Relaxed structures from a DFT study of Y on Ir's site at the 1/2⟨110⟩ edge dislocation in Ir (Fm-3m)

They can include metastable forms and reference structures, such as a clean host or a free molecule. Learned potentials proposed many of the starting structures, and made any amorphous part.

The defect in the dipole's cell (Ir743Y), relaxed in PBEsol with the first 504 atoms held:
744
Lattice="42.242 0 0 0.0701 26.5451 2.3458 0 0 9.383" pbc="T T T"
Ir 19.674 1.133 0.743
Ir 2.668 1.22 0.73
Ir 16.853 1.278 0.72
Ir 5.489 1.352 0.706
Ir 8.315 1.439 0.677
Ir 11.181 1.449 0.669
Ir 14.026 1.4 0.69
Ir 28.224 7.383 0.734
Ir 30.926 7.353 0.733
Ir 33.63 7.372 0.733
Ir 36.332 7.435 0.734
Ir 25.526 7.457 0.736
Ir 39.026 7.532 0.736
Ir 22.84 7.565 0.741
Ir 41.702 7.654 0.747
Ir 42.103 1.085 0.75
Ir 20.177 7.7 0.76
Ir 2.107 7.796 0.775
Ir 17.555 7.863 0.803
Ir 4.707 7.96 0.83
Ir 7.276 8.044 0.896
Ir 9.841 8.022 0.949
Ir 12.414 8.031 0.931
Ir 14.977 8.009 0.867
Ir 6.8 3.602 1.431
Ir 9.733 3.622 1.377
Ir 12.665 3.618 1.392
Ir 21.181 3.238 1.515
Ir 40.616 3.198 1.523
Ir 1.162 3.329 1.503
Ir 18.383 3.382 1.49
Ir 3.962 3.468 1.474
Ir 15.565 3.534 1.456
Ir 26.924 9.634 1.507
Ir 29.598 9.582 1.502
Ir 32.273 9.576 1.502
Ir 34.949 9.616 1.505
Ir 24.257 9.728 1.515
Ir 37.622 9.698 1.511
Ir 40.283 9.813 1.522
Ir 0.686 9.95 1.541
Ir 21.604 9.854 1.529
Ir 40.096 16.521 1.542
Ir 21.813 16.566 1.547
Ir 18.97 10.005 1.554
Ir 3.313 10.1 1.57
Ir 5.931 10.223 1.606
Ir 13.737 10.248 1.623
Ir 16.351 10.158 1.589
Ir 8.541 10.271 1.633
Ir 11.137 10.272 1.638
Ir 0.492 16.664 1.564
Ir 19.172 16.71 1.567
Ir 3.149 16.787 1.577
Ir 16.514 16.827 1.579
Ir 5.818 16.881 1.584
Ir 8.494 16.936 1.588
Ir 11.169 16.945 1.59
Ir 13.844 16.908 1.586
Ir 8.284 5.759 2.011
Ir 11.192 5.761 1.983
Ir 14.15 5.728 2.069
Ir 17.116 5.632 2.23
Ir 5.264 5.703 2.182
Ir 39.138 5.327 2.3
Ir 22.684 5.359 2.296
Ir 41.892 5.447 2.288
Ir 19.923 5.49 2.277
Ir 2.424 5.579 2.26
Ir 28.289 11.823 2.272
Ir 33.597 11.81 2.27
Ir 25.635 11.898 2.285
Ir 36.253 11.873 2.282
Ir 22.99 12.017 2.301
Ir 38.904 11.98 2.296
Ir 41.544 12.115 2.315
Ir 20.355 12.164 2.323
Ir 1.937 12.261 2.339
Ir 41.312 18.822 2.337
Ir 20.597 18.867 2.339
Ir 1.424 25.523 2.329
Ir 4.221 25.648 2.309
Ir 18.241 25.573 2.321
Ir 7.017 25.749 2.291
Ir 15.44 25.696 2.301
Ir 9.823 25.798 2.282
Ir 12.638 25.779 2.285
Ir 17.726 12.317 2.352
Ir 4.569 12.395 2.368
Ir 15.094 12.433 2.383
Ir 7.204 12.476 2.398
Ir 9.835 12.503 2.415
Ir 12.462 12.49 2.409
Ir 1.739 18.95 2.353
Ir 17.926 18.993 2.353
Ir 4.428 19.056 2.357
Ir 7.128 19.131 2.358
Ir 15.235 19.091 2.356
Ir 9.832 19.166 2.358
Ir 12.534 19.152 2.358
Ir 6.901 1.404 3.036
Ir 12.611 1.437 3.022
Ir 9.741 1.451 3.015
Ir 40.702 1.019 3.105
Ir 21.08 1.062 3.099
Ir 1.263 1.153 3.086
Ir 18.266 1.205 3.077
Ir 4.078 1.289 3.065
Ir 15.44 1.345 3.052
Ir 26.874 7.415 3.08
Ir 29.575 7.362 3.079
Ir 32.278 7.357 3.079
Ir 34.981 7.399 3.079
Ir 24.181 7.507 3.083
Ir 37.68 7.48 3.08
Ir 21.505 7.63 3.094
Ir 40.367 7.59 3.086
Ir 0.788 7.722 3.104
Ir 18.86 7.777 3.123
Ir 3.413 7.877 3.145
Ir 21.742 14.33 3.109
Ir 40.161 14.284 3.102
Ir 0.554 14.429 3.126
Ir 19.109 14.479 3.132
Ir 3.196 14.561 3.144
Ir 16.465 14.604 3.149
Ir 0.226 21.094 3.146
Ir 19.435 21.139 3.143
Ir 2.979 21.211 3.135
Ir 5.723 21.307 3.128
Ir 13.938 21.339 3.125
Ir 16.682 21.254 3.132
Ir 8.463 21.368 3.123
Ir 11.2 21.38 3.123
Ir 16.264 7.949 3.179
Ir 5.994 8.019 3.209
Ir 13.695 8.034 3.247
Ir 5.849 14.661 3.157
Ir 8.505 14.715 3.168
Ir 11.159 14.723 3.171
Ir 13.813 14.687 3.163
Ir 8.557 8.041 3.273
Ir 11.129 8.018 3.297
Ir 8.262 3.624 3.741
Ir 11.193 3.619 3.722
Ir 19.783 3.308 3.849
Ir 2.56 3.398 3.836
Ir 5.374 3.54 3.803
Ir 16.979 3.456 3.82
Ir 14.134 3.597 3.773
Ir 28.261 9.602 3.85
Ir 30.936 9.573 3.847
Ir 33.611 9.59 3.849
Ir 39.225 3.137 3.877
Ir 22.576 3.172 3.871
Ir 42.009 3.262 3.859
Ir 25.59 9.676 3.856
Ir 36.286 9.652 3.853
Ir 22.928 9.787 3.867
Ir 38.954 9.752 3.861
Ir 20.285 9.927 3.886
Ir 41.608 9.879 3.876
Ir 2.001 10.024 3.9
Ir 17.659 10.085 3.916
Ir 4.623 10.17 3.934
Ir 20.495 16.641 3.904
Ir 41.413 16.594 3.9
Ir 1.818 16.728 3.917
Ir 4.482 16.838 3.927
Ir 17.845 16.773 3.92
Ir 7.156 16.914 3.933
Ir 9.832 16.946 3.935
Ir 12.507 16.933 3.934
Ir 15.18 16.873 3.929
Ir 1.507 23.342 3.911
Ir 18.154 23.39 3.906
Ir 4.286 23.459 3.897
Ir 7.058 23.548 3.886
Ir 15.374 23.501 3.892
Ir 9.83 23.593 3.882
Ir 12.601 23.575 3.884
Ir 15.043 10.213 3.953
Ir 7.238 10.257 3.968
Ir 9.84 10.274 3.984
Ir 12.435 10.265 3.979
Ir 9.744 5.763 4.33
Ir 6.777 5.737 4.43
Ir 12.648 5.752 4.35
Ir 15.676 5.691 4.517
Ir 24.061 5.301 4.647
Ir 37.765 5.274 4.65
Ir 21.305 5.423 4.634
Ir 40.514 5.385 4.641
Ir 1.031 5.513 4.623
Ir 3.833 5.646 4.58
Ir 18.526 5.561 4.604
Ir 34.925 11.836 4.621
Ir 26.962 11.855 4.624
Ir 37.58 11.921 4.634
Ir 24.311 11.953 4.638
Ir 5.619 25.703 4.646
Ir 14.04 25.745 4.637
Ir 8.418 25.781 4.63
Ir 11.232 25.798 4.628
Ir 40.225 12.045 4.651
Ir 21.671 12.089 4.657
Ir 0.62 12.187 4.672
Ir 19.04 12.241 4.683
Ir 3.253 12.332 4.699
Ir 5.886 12.443 4.729
Ir 16.41 12.382 4.713
Ir 13.778 12.468 4.744
Ir 0.401 18.888 4.692
Ir 19.265 18.933 4.693
Ir 3.081 19.006 4.701
Ir 16.582 19.046 4.701
Ir 5.777 19.098 4.703
Ir 13.885 19.127 4.703
Ir 8.48 19.154 4.704
Ir 11.183 19.165 4.704
Ir 19.644 25.504 4.677
Ir 42.266 25.457 4.684
Ir 2.823 25.587 4.665
Ir 16.84 25.638 4.656
Ir 8.52 12.495 4.755
Ir 11.148 12.501 4.761
Ir 19.675 1.132 5.434
Ir 42.103 1.085 5.442
Ir 2.668 1.22 5.422
Ir 16.853 1.279 5.411
Ir 5.489 1.353 5.398
Ir 8.315 1.439 5.369
Ir 11.181 1.449 5.36
Ir 14.027 1.4 5.381
Ir 28.224 7.383 5.425
Ir 30.926 7.353 5.424
Ir 33.63 7.372 5.425
Ir 36.332 7.435 5.425
Ir 25.526 7.457 5.427
Ir 39.026 7.532 5.428
Ir 22.84 7.565 5.433
Ir 41.702 7.653 5.439
Ir 38.845 14.211 5.434
Ir 23.057 14.252 5.441
Ir 20.177 7.7 5.451
Ir 2.107 7.796 5.467
Ir 17.555 7.863 5.494
Ir 4.706 7.96 5.521
Ir 20.427 14.406 5.467
Ir 41.478 14.357 5.46
Ir 1.874 14.498 5.481
Ir 17.789 14.546 5.487
Ir 4.521 14.617 5.497
Ir 7.177 14.694 5.509
Ir 9.832 14.725 5.517
Ir 12.485 14.711 5.514
Ir 15.139 14.652 5.502
Ir 1.604 21.155 5.486
Ir 18.057 21.2 5.483
Ir 4.352 21.263 5.477
Ir 7.094 21.343 5.471
Ir 15.309 21.3 5.474
Ir 9.832 21.38 5.468
Ir 12.568 21.366 5.469
Ir 7.276 8.044 5.588
Ir 9.841 8.022 5.641
Ir 12.414 8.031 5.622
Ir 14.977 8.009 5.559
Ir 15.564 3.534 6.148
Ir 6.8 3.602 6.122
Ir 9.733 3.622 6.068
Ir 12.665 3.618 6.084
Ir 21.181 3.238 6.207
Ir 40.616 3.198 6.214
Ir 1.162 3.329 6.194
Ir 18.384 3.381 6.181
Ir 3.962 3.468 6.166
Ir 26.924 9.634 6.198
Ir 29.598 9.582 6.194
Ir 32.273 9.576 6.193
Ir 34.949 9.616 6.197
Ir 24.257 9.728 6.206
Ir 37.622 9.698 6.203
Ir 40.283 9.813 6.213
Ir 0.686 9.95 6.232
Ir 21.604 9.854 6.221
Ir 18.97 10.005 6.245
Ir 40.096 16.521 6.234
Ir 21.813 16.566 6.238
Ir 2.897 23.403 6.249
Ir 16.763 23.449 6.244
Ir 5.673 23.508 6.236
Ir 13.988 23.544 6.232
Ir 8.444 23.577 6.229
Ir 11.215 23.592 6.228
Ir 3.313 10.1 6.262
Ir 5.931 10.223 6.298
Ir 13.737 10.248 6.314
Ir 16.351 10.158 6.28
Ir 8.541 10.271 6.324
Ir 11.137 10.272 6.33
Ir 0.492 16.664 6.256
Ir 19.172 16.71 6.259
Ir 3.149 16.787 6.269
Ir 16.514 16.827 6.271
Ir 5.818 16.881 6.276
Ir 8.494 16.936 6.28
Ir 11.169 16.945 6.281
Ir 13.844 16.908 6.277
Ir 0.115 23.28 6.266
Ir 19.548 23.326 6.261
Ir 8.284 5.759 6.702
Ir 11.192 5.761 6.675
Ir 14.15 5.728 6.76
Ir 17.116 5.632 6.922
Ir 5.264 5.703 6.873
Ir 39.138 5.327 6.992
Ir 22.684 5.359 6.987
Ir 41.892 5.447 6.98
Ir 19.923 5.49 6.968
Ir 2.424 5.579 6.952
Ir 28.289 11.823 6.963
Ir 33.597 11.81 6.962
Ir 25.635 11.898 6.976
Ir 36.253 11.873 6.973
Ir 22.99 12.017 6.993
Ir 38.904 11.98 6.988
Ir 41.544 12.115 7.006
Ir 20.355 12.164 7.015
Ir 1.936 12.261 7.031
Ir 17.726 12.317 7.043
Ir 41.312 18.822 7.029
Ir 20.597 18.867 7.031
Ir 1.739 18.95 7.044
Ir 17.926 18.993 7.044
Ir 4.428 19.056 7.048
Ir 7.128 19.131 7.049
Ir 15.235 19.091 7.048
Ir 9.832 19.166 7.05
Ir 12.534 19.152 7.049
Ir 1.424 25.523 7.02
Ir 4.221 25.648 7.001
Ir 18.241 25.573 7.013
Ir 7.017 25.749 6.983
Ir 15.441 25.696 6.992
Ir 9.823 25.798 6.973
Ir 12.638 25.779 6.977
Ir 4.569 12.395 7.059
Ir 15.094 12.433 7.075
Ir 7.204 12.476 7.089
Ir 9.835 12.503 7.106
Ir 12.462 12.49 7.101
Ir 15.44 1.345 7.743
Ir 6.901 1.405 7.728
Ir 12.611 1.437 7.714
Ir 9.741 1.451 7.706
Ir 40.702 1.019 7.797
Ir 21.08 1.062 7.791
Ir 1.264 1.153 7.778
Ir 18.266 1.205 7.769
Ir 4.078 1.289 7.756
Ir 26.874 7.415 7.772
Ir 29.575 7.362 7.77
Ir 32.278 7.357 7.77
Ir 34.981 7.399 7.771
Ir 24.181 7.507 7.775
Ir 37.68 7.48 7.772
Ir 21.505 7.63 7.786
Ir 40.367 7.59 7.777
Ir 0.788 7.722 7.796
Ir 18.86 7.777 7.815
Ir 3.413 7.877 7.837
Ir 21.742 14.33 7.801
Ir 40.161 14.284 7.794
Ir 0.554 14.429 7.817
Ir 19.109 14.479 7.824
Ir 3.196 14.561 7.835
Ir 16.465 14.604 7.841
Ir 5.849 14.661 7.849
Ir 0.226 21.094 7.838
Ir 19.435 21.139 7.835
Ir 2.979 21.211 7.827
Ir 5.723 21.307 7.819
Ir 13.938 21.339 7.817
Ir 16.682 21.254 7.824
Ir 8.463 21.368 7.815
Ir 11.2 21.38 7.814
Ir 16.264 7.949 7.87
Ir 5.994 8.019 7.9
Ir 13.695 8.034 7.938
Ir 8.505 14.715 7.86
Ir 11.159 14.723 7.863
Ir 13.813 14.687 7.855
Ir 8.558 8.041 7.964
Ir 11.129 8.018 7.988
Ir 8.262 3.625 8.433
Ir 11.194 3.619 8.413
Ir 19.783 3.308 8.541
Ir 2.56 3.398 8.527
Ir 5.374 3.54 8.494
Ir 16.979 3.456 8.511
Ir 14.134 3.597 8.465
Ir 28.261 9.602 8.542
Ir 30.935 9.573 8.539
Ir 33.611 9.59 8.54
Ir 25.59 9.676 8.547
Ir 36.286 9.652 8.545
Ir 39.225 3.137 8.568
Ir 22.576 3.172 8.562
Ir 42.009 3.262 8.551
Ir 22.928 9.787 8.558
Ir 38.954 9.752 8.553
Ir 20.285 9.927 8.577
Ir 41.608 9.879 8.567
Ir 2.001 10.024 8.591
Ir 17.659 10.085 8.608
Ir 4.623 10.17 8.625
Ir 15.043 10.213 8.644
Ir 20.495 16.641 8.596
Ir 41.413 16.594 8.592
Ir 1.818 16.728 8.609
Ir 4.482 16.838 8.619
Ir 17.845 16.773 8.612
Ir 7.156 16.914 8.624
Ir 9.832 16.946 8.627
Ir 12.507 16.933 8.625
Ir 15.18 16.873 8.62
Ir 1.507 23.342 8.603
Ir 18.154 23.39 8.598
Ir 4.286 23.459 8.588
Ir 7.058 23.548 8.577
Ir 15.374 23.501 8.583
Ir 9.83 23.593 8.574
Ir 12.601 23.575 8.575
Ir 7.238 10.257 8.659
Ir 9.84 10.274 8.675
Ir 12.435 10.265 8.671
Ir 9.744 5.764 9.022
Ir 12.648 5.752 9.041
Ir 6.776 5.737 9.122
Ir 15.676 5.691 9.209
Ir 24.061 5.301 9.339
Ir 37.765 5.274 9.342
Ir 21.305 5.423 9.326
Ir 40.515 5.385 9.332
Ir 1.031 5.513 9.315
Ir 3.833 5.646 9.271
Ir 18.526 5.561 9.295
Ir 34.925 11.836 9.313
Ir 26.962 11.855 9.315
Ir 37.58 11.921 9.326
Ir 24.311 11.953 9.33
Ir 40.225 12.045 9.342
Ir 21.671 12.089 9.349
Ir 16.84 25.638 9.348
Ir 5.619 25.703 9.337
Ir 14.04 25.745 9.329
Ir 8.418 25.781 9.322
Ir 11.232 25.798 9.319
Ir 0.62 12.187 9.363
Ir 19.04 12.241 9.374
Ir 3.253 12.332 9.39
Ir 5.886 12.443 9.421
Ir 16.41 12.382 9.404
Ir 8.52 12.495 9.446
Ir 13.777 12.468 9.436
Ir 0.401 18.888 9.384
Ir 19.265 18.933 9.385
Ir 3.081 19.006 9.393
Ir 16.582 19.046 9.392
Ir 5.777 19.098 9.395
Ir 13.885 19.127 9.395
Ir 8.48 19.154 9.395
Ir 11.183 19.165 9.395
Ir 19.644 25.504 9.369
Ir 42.266 25.457 9.375
Ir 2.823 25.587 9.356
Ir 11.148 12.501 9.452
Ir 38.845 14.211 10.126
Ir 23.057 14.252 10.132
Ir 20.427 14.406 10.159
Ir 41.478 14.357 10.152
Ir 1.874 14.498 10.172
Ir 17.789 14.546 10.179
Ir 4.521 14.617 10.188
Ir 7.177 14.694 10.201
Ir 9.832 14.725 10.209
Ir 12.485 14.711 10.206
Ir 15.139 14.652 10.194
Ir 1.604 21.155 10.178
Ir 18.057 21.2 10.175
Ir 4.352 21.263 10.168
Ir 7.094 21.343 10.162
Ir 15.309 21.3 10.166
Ir 9.832 21.38 10.16
Ir 12.568 21.366 10.161
Ir 2.897 23.403 10.941
Ir 16.763 23.449 10.936
Ir 5.673 23.508 10.928
Ir 13.988 23.544 10.924
Ir 8.444 23.577 10.92
Ir 11.215 23.592 10.92
Ir 0.115 23.28 10.957
Ir 19.548 23.326 10.952
Ir 30.899 0.616 0.748
Ir 28.08 0.743 0.761
Ir 33.717 0.73 0.763
Ir 36.522 0.85 0.759
Ir 25.271 0.875 0.756
Ir 22.469 1.008 0.756
Ir 39.318 0.971 0.761
Ir 29.531 2.899 1.522
Ir 32.282 2.893 1.523
Ir 26.761 2.989 1.521
Ir 35.05 2.972 1.524
Ir 23.968 3.117 1.522
Ir 37.837 3.088 1.527
Ir 29.677 16.177 1.505
Ir 32.227 16.169 1.503
Ir 27.067 16.294 1.512
Ir 34.839 16.272 1.509
Ir 24.446 16.425 1.534
Ir 37.461 16.39 1.53
Ir 30.958 19.413 2.161
Ir 30.915 5.117 2.303
Ir 33.646 5.146 2.301
Ir 25.441 5.245 2.297
Ir 28.185 5.157 2.3
Ir 36.387 5.223 2.299
Ir 30.942 11.782 2.271
Ir 28.536 18.426 2.262
Ir 33.375 18.412 2.259
Ir 25.911 18.588 2.3
Ir 36 18.56 2.296
Ir 23.269 18.723 2.33
Ir 38.641 18.684 2.328
Ir 29.471 24.998 2.341
Ir 32.455 24.99 2.342
Ir 26.635 25.174 2.337
Ir 35.289 25.153 2.339
Ir 23.817 25.32 2.344
Ir 38.102 25.287 2.348
Ir 21.026 25.446 2.336
Ir 40.887 25.402 2.342
Ir 32.297 0.647 3.089
Ir 29.501 0.653 3.088
Ir 26.67 0.807 3.109
Ir 35.126 0.788 3.111
Ir 23.872 0.943 3.102
Ir 37.918 0.912 3.106
Ir 29.63 13.987 3.056
Ir 32.265 13.98 3.055
Ir 27.001 14.071 3.069
Ir 34.896 14.051 3.065
Ir 24.373 14.195 3.091
Ir 37.526 14.161 3.086
Ir 27.575 20.737 3.149
Ir 37.069 20.847 3.141
Ir 24.84 20.878 3.14
Ir 22.138 21.008 3.137
Ir 39.769 20.966 3.138
Ir 34.334 20.718 3.151
Ir 28.368 16.24 3.84
Ir 30.952 16.172 3.834
Ir 33.536 16.225 3.838
Ir 28.15 2.932 3.867
Ir 30.906 2.874 3.872
Ir 33.662 2.921 3.869
Ir 36.449 3.035 3.875
Ir 25.359 3.058 3.871
Ir 36.147 16.338 3.865
Ir 25.759 16.366 3.869
Ir 23.134 16.498 3.887
Ir 38.773 16.458 3.883
Ir 26.435 23.002 3.924
Ir 35.481 22.979 3.926
Ir 23.661 23.141 3.923
Ir 38.252 23.106 3.926
Ir 41.002 23.222 3.919
Ir 20.906 23.265 3.915
Ir 29.137 22.805 4.003
Ir 32.779 22.794 4.004
Ir 30.953 20.892 4.14
Ir 29.552 5.131 4.646
Ir 32.279 5.125 4.646
Ir 26.817 5.195 4.643
Ir 35.011 5.179 4.644
Ir 29.612 11.778 4.619
Ir 32.272 11.772 4.618
Ir 29.725 18.397 4.574
Ir 32.187 18.39 4.571
Ir 27.173 18.512 4.634
Ir 34.74 18.487 4.63
Ir 30.963 24.839 4.644
Ir 37.342 18.623 4.663
Ir 24.568 18.658 4.666
Ir 21.934 18.795 4.682
Ir 39.975 18.752 4.68
Ir 28.046 25.098 4.696
Ir 33.878 25.083 4.697
Ir 25.218 25.249 4.684
Ir 36.704 25.222 4.687
Ir 39.494 25.342 4.689
Ir 22.422 25.381 4.684
Ir 30.899 0.644 5.425
Ir 28.105 0.713 5.441
Ir 33.693 0.7 5.442
Ir 22.471 1.007 5.447
Ir 28.32 14.03 5.408
Ir 30.948 13.968 5.395
Ir 33.576 14.015 5.405
Ir 25.686 14.128 5.427
Ir 36.212 14.1 5.422
Ir 25.266 0.88 5.452
Ir 36.527 0.855 5.455
Ir 39.316 0.97 5.452
Ir 26.199 20.811 5.484
Ir 35.707 20.786 5.485
Ir 23.48 20.942 5.481
Ir 38.427 20.906 5.483
Ir 41.137 21.028 5.486
Ir 20.769 21.073 5.484
Ir 28.93 20.658 5.626
Ir 32.971 20.65 5.633
Ir 29.529 2.898 6.214
Ir 32.283 2.892 6.215
Ir 26.761 2.988 6.213
Ir 35.05 2.971 6.216
Ir 23.967 3.119 6.216
Ir 37.838 3.09 6.221
Ir 29.674 16.201 6.191
Ir 32.231 16.192 6.189
Ir 27.062 16.287 6.201
Ir 34.844 16.265 6.198
Ir 24.442 16.423 6.224
Ir 37.465 16.389 6.22
Ir 27.739 22.915 6.294
Ir 34.177 22.898 6.296
Ir 36.883 23.043 6.27
Ir 25.031 23.072 6.268
Ir 22.288 23.203 6.263
Ir 39.622 23.163 6.266
Ir 30.955 22.613 6.376
Ir 30.958 18.933 6.888
Ir 30.916 5.118 6.994
Ir 33.644 5.146 6.991
Ir 25.441 5.245 6.988
Ir 28.187 5.157 6.99
Ir 36.386 5.224 6.99
Ir 30.942 11.781 6.96
Ir 28.461 18.404 6.973
Ir 33.45 18.389 6.97
Ir 25.885 18.589 6.989
Ir 36.026 18.561 6.986
Ir 23.257 18.723 7.021
Ir 38.653 18.684 7.018
Ir 29.543 24.95 7.001
Ir 32.383 24.942 7.002
Ir 26.611 25.189 7.048
Ir 23.816 25.318 7.033
Ir 38.103 25.285 7.037
Ir 21.027 25.445 7.028
Ir 40.886 25.402 7.033
Ir 35.312 25.167 7.05
Ir 29.627 13.985 7.743
Ir 32.268 13.978 7.742
Ir 32.293 0.647 7.787
Ir 29.505 0.653 7.786
Ir 26.686 0.796 7.787
Ir 35.11 0.777 7.79
Ir 23.871 0.943 7.796
Ir 37.919 0.912 7.8
Ir 34.899 14.047 7.757
Ir 26.998 14.068 7.761
Ir 24.372 14.193 7.781
Ir 37.528 14.16 7.776
Ir 27.525 20.728 7.837
Ir 34.386 20.71 7.838
Ir 37.078 20.846 7.84
Ir 24.831 20.877 7.839
Ir 22.135 21.008 7.831
Ir 39.772 20.966 7.832
Ir 30.952 16.146 8.528
Ir 28.364 16.23 8.539
Ir 33.541 16.215 8.536
Ir 30.952 20.86 8.473
Ir 29.181 22.785 8.547
Ir 32.734 22.774 8.548
Ir 28.148 2.937 8.557
Ir 30.906 2.873 8.562
Ir 33.664 2.926 8.559
Ir 36.445 3.031 8.562
Ir 25.363 3.053 8.559
Ir 36.15 16.333 8.559
Ir 25.756 16.361 8.563
Ir 23.133 16.498 8.58
Ir 38.774 16.458 8.576
Ir 26.435 23.009 8.637
Ir 35.481 22.985 8.639
Ir 23.663 23.139 8.609
Ir 38.249 23.104 8.612
Ir 41 23.222 8.609
Ir 20.908 23.265 8.605
Ir 29.552 5.129 9.338
Ir 32.279 5.124 9.339
Ir 26.816 5.197 9.335
Ir 35.013 5.181 9.336
Ir 29.612 11.777 9.31
Ir 32.272 11.77 9.309
Ir 32.179 18.344 9.291
Ir 29.733 18.354 9.293
Ir 27.17 18.505 9.32
Ir 34.742 18.483 9.317
Ir 30.963 24.899 9.346
Ir 37.345 18.621 9.354
Ir 24.566 18.655 9.357
Ir 21.934 18.796 9.375
Ir 39.976 18.752 9.373
Ir 28.09 25.069 9.378
Ir 33.835 25.054 9.379
Ir 25.21 25.25 9.387
Ir 36.712 25.222 9.39
Ir 39.494 25.343 9.381
Ir 22.422 25.381 9.376
Ir 28.316 14.021 10.099
Ir 30.947 13.965 10.083
Ir 33.58 14.007 10.097
Ir 25.685 14.128 10.118
Ir 36.213 14.101 10.114
Ir 28.858 20.606 10.15
Ir 33.05 20.596 10.15
Ir 26.206 20.819 10.202
Ir 35.703 20.794 10.203
Ir 23.477 20.941 10.174
Ir 38.431 20.904 10.175
Ir 41.142 21.027 10.178
Ir 20.764 21.072 10.176
Ir 27.848 22.906 10.981
Ir 34.069 22.889 10.983
Ir 36.894 23.042 10.962
Ir 25.02 23.071 10.96
Ir 22.292 23.204 10.955
Ir 39.618 23.164 10.959
Y 30.958 22.451 11.092
